With r2SCAN meta-GGA, we obtain for Na3Sb [Pmm2] (at 4 GPa) a volumetric strain of -13.98 %.